Computed values

Calculations on Mg on Al's site next to Zn on Al's site in α-Al2O3 in R-3c (charge -1, spin 1/2, about C1 symmetry, nucleus: Al with 6 O at 1.86 to 1.97 Å, 1.86 Å from the atom with the most spin) with DFT-HSE06 (remark: HSE06, which gave the structure, may spread the hole too far) yield an aluminum-27 nuclear quadrupole coupling eQV_zz/h of -1.68 MHz, an electric field gradient asymmetry parameter of 0.46, a Voronoi atomic spin population ρ of -0.004 electrons, a spin-up minus spin-down s occupation in the atom's PAW sphere of -0.002 electrons, a net p-electron spin within the atom's projector augmented-wave sphere of -0.003 electrons and a d-orbital spin population in the atom's PAW sphere of -0.001 electrons. With DFT-HSE06, we obtain for B on Al's site next to Li on Al's site in wurtzite AlN in P63mc (charge 0, spin 1, about C1 symmetry, nucleus: Al with 4 N at 1.87 to 1.91 Å, 4.73 Å from the atom with the most spin) an aluminum-27 nuclear quadrupole coupling eQV_zz/h of 5.14 MHz, an electric field gradient asymmetry parameter of 0.46, a Voronoi atomic spin population ρ of -0.003 electrons, a spin-up minus spin-down s occupation in the atom's PAW sphere of -0.003 electrons, a net p-electron spin within the atom's projector augmented-wave sphere of -0.005 electrons and a d-orbital spin population in the atom's PAW sphere of 0.003 electrons.